At the MACE-MPA-0 (machine-learned potential) level, neutral v_Mg (site 1 of 3) in orthorhombic Mg5Y3 in Cmmm (yttrium-rich, 32 atoms/cell) shows a formation energy E_f of 1.12 eV. At the DFT (LDA) level, a neutral Ga-on-Mg antisite in Mg3Y3Cu2Ga in P31m (27-atom cell, from the pure elements) (remark: doubtful: it includes the strain energy of another functional's geometry) shows a formation energy E_f of -0.63 eV. At the hybrid DFT (HSE06) level, neutral v_P (9-fold site) in hexagonal ScNi6P4 in P-6m2 (33-atom cell, μ_i = μ_i(pure element)) (remark: doubtful: it includes the strain energy of another functional's geometry) shows a formation energy E_f of 2.34 eV. At the hybrid DFT (HSE06) level, neutral H_i in orthorhombic Cd2BiAsO6 in Cmc21 (40-atom cell, μ_i = μ_i(pure element)) (remark: doubtful: it includes the strain energy of another functional's geometry) shows a formation energy E_f of 1.43 eV. At the hybrid DFT (HSE06) level, neutral In_Sn (next to 3 Ag, 3 In and 6 Sn) in trigonal Ag3In7Sn2 in P3m1 (36-atom cell, μ_i = μ_i(pure element)) (remark: doubtful: it includes the strain energy of another functional's geometry) shows a formation energy E_f of -0.07 eV. According to hybrid DFT (HSE06), neutral Si_Se (site 1 of 2) in monoclinic La6SiP2Se3 in C2/m (36-atom cell, μ_i = μ_i(pure element)) (remark: doubtful: it includes the strain energy of another functional's geometry) has a formation energy E_f of 3.19 eV. At the r2SCAN+SOC level, neutral Ru_V in orthorhombic VRuCoPt in Pmmm (32-atom cell, μ_i = μ_i(pure element)) (remark: doubtful: it includes the strain energy of another functional's geometry) shows a formation energy E_f of 2.21 eV. According to PET-OMAD-S (machine-learned potential), a neutral Rh interstitial in Ba6RhSb2 in P31m (27-atom cell, from the pure elements) has a formation energy E_f of -0.47 eV. At the r2SCAN+rVV10 level, a neutral O vacancy (site 2 of 3) in NaSr2RuO6 in P21/c (40-atom cell, from the pure elements) (remark: doubtful: it includes the strain energy of another functional's geometry) shows a formation energy E_f of 0.15 eV. According to hybrid DFT (HSE06), a neutral Nb vacancy in NbMn2 in P63/mmc (36-atom cell, Nb-rich) (remark: doubtful: it includes the strain energy of another functional's geometry) has a formation energy E_f of 2.30 eV. At the AM05 level, neutral Se_i in trigonal Sc2Se3 in P-31c (selenium-rich, 40 atoms/cell) (remark: doubtful: it includes the strain energy of another functional's geometry) shows a formation energy E_f of 1.12 eV. According to hybrid DFT (HSE06), neutral v_Ge in tetragonal Li2MgGeTe4 in I-4 (32-atom cell, μ_i = μ_i(pure element)) (remark: doubtful: it includes the strain energy of another functional's geometry) has a formation energy E_f of 2.92 eV. At the TM level, neutral v_In (4-fold site) in tetragonal Ba2ZnIn3Ga4 in P-4m2 (30-atom cell, μ_i = μ_i(pure element)) (remark: doubtful: it includes the strain energy of another functional's geometry) shows a formation energy E_f of 1.47 eV. According to DFT (r2SCAN), neutral Va_Mn (next to 4 Cr and 4 V) in tetragonal VCr2Mn3 in P4/mmm (24-atom cell, μ_i = μ_i(pure element)) (remark: doubtful: a missing or small moment may come from starting with too little spin, or none) has a formation energy E_f of 1.87 eV. According to DFT (r2SCAN), neutral Zn_La in tetragonal La2PtZn3Ga4 in P-4m2 (30-atom cell, μ_i = μ_i(pure element)) has a formation energy E_f of 3.79 eV. At the DFT-PBEsol level, neutral O_i in tetragonal Ba2TiRuO6 in I4/mmm (30-atom cell, μ_i = μ_i(pure element)) shows a formation energy E_f of 2.21 eV. According to TM, neutral v_Mo in cubic TaW2Mo in F-43m (32-atom cell, μ_i = μ_i(pure element)) (remark: doubtful: it includes the strain energy of another functional's geometry) has a formation energy E_f of 4.23 eV. According to DFT-PBEsol, neutral v_Sb (site 4 of 5) in trigonal Ga5AlAsSb5 in P3m1 (36-atom cell, μ_i = μ_i(pure element)) (remark: doubtful) has a formation energy E_f of 2.80 eV. According to DFT-PBEsol, a neutral He interstitial in HfVSi2O7 in C2 (33-atom cell, from the pure elements) has a formation energy E_f of 0.62 eV. At the hybrid DFT (HSE06) level, a neutral Sn vacancy (next to 8 Ag and 4 Cu) in NiAg5Cu6Sn4 in Pm (32-atom cell, from the pure elements) (remark: doubtful: it includes the strain energy of another functional's geometry) shows a formation energy E_f of 0.68 eV. At the DFT (r2SCAN) level, neutral Mg_i in orthorhombic MgNi2O5 in C2221 (32-atom cell, μ_i = μ_i(pure element)) shows a formation energy E_f of -4.06 eV. According to LAK, neutral Rh_Al in tetragonal Sc2Rh5AlB2 in P4/mbm (40-atom cell, μ_i = μ_i(pure element)) (remark: doubtful: it includes the strain energy of another functional's geometry) has a formation energy E_f of 3.38 eV. According to rev-vdW-DF2, a neutral Zr-on-Hf antisite in Hf2ZrS4Se2 in P-3m1 (36-atom cell, from the pure elements) (remark: doubtful) has a formation energy E_f of 0.04 eV. According to BEEF-vdW, neutral v_In (site 2 of 3) in triclinic In3Ga4Sb7 in P1 (28-atom cell, μ_i = μ_i(pure element)) (remark: doubtful: it includes the strain energy of another functional's geometry) has a formation energy E_f of 1.28 eV.